{"compound": "10^15.7 cm⁻³ As-doped MoS2 from growth at 675 °C and anion share 1", "method": "VASP (PBEsol with hybrid band edges)", "log₁₀(p/cm⁻³)": 15.43, "acceptor depth [eV]": 0.196, "supersaturation of the dopant [eV]": 0.589}